First-principles data

With PBEsol+SOC, we obtain for Al$_{3}$CoCu$_{8}$Ti$_{4}$ (No. 123) (under 8 GPa pressure) a density of states within about 0.4 eV of the Fermi energy of 0.784 states/eV per atom, a maximum local spin moment of 1.218 Bohr magnetons and a maximum absolute m$_{orb}$ over all atomic sites of 0.093 Bohr magnetons. With BEEF-vdW, we obtain for NbWC2 (Pmm2) (+3% uniaxial strain along [100]) a density of states within about 0.4 eV of the Fermi energy of 0.547 states/eV per atom. Calculations on ordered HfZrMo$_{0.75}$W$_{0.25}$Ir (No. 215) (ε$_{biax}$ = +3% in the (001) plane) with DFT-HSE06 yield a density of states within about 0.4 eV of the Fermi energy of 0.694 states/eV per atom, a strain energy per atom of 39.47 meV/atom and a mean biaxial stress (tension positive) of 11.37 GPa. Calculations on ZnGeAs$_{2}$ (zinc germanium arsenide) (No. 40) with DFT-PBEsol yield a density of states within about 0.4 eV of the Fermi energy of 0.120 states/eV per atom and an energy relative to the ordered I$\bar{4}$2d structure of 33.09 meV/atom. With DFT-r2SCAN, we obtain for InSb (Cmcm) (-1% biaxial strain in the (100) plane) a density of states within about 0.4 eV of the Fermi energy of 0.374 states/eV per atom, a strain energy per atom of 1.562 meV/atom and a mean biaxial stress (tension positive) of -0.990 GPa. With DFT (LDA), we obtain for Mo$_{3}$S$_{7}$SeV (No. 8) (uniaxially strained by -3% along [001]) a density of states within about 0.4 eV of the Fermi energy of 0.331 states/eV per atom. With vdW-DF3-opt1, we obtain for Cu$_{4}$Pd (No. 84) a density of states within about 0.4 eV of the Fermi energy of 0.320 states/eV per atom. With DFT-PBEsol, we obtain for Co$_{4}$Nb$_{8}$Sb$_{3}$Sn (No. 8) (ε$_{biax}$ = -2.4% in the (100) plane) a density of states within about 0.4 eV of the Fermi energy of 0.901 states/eV per atom, a strain energy per atom of 11.22 meV/atom and a mean biaxial stress (tension positive) of -4.303 GPa.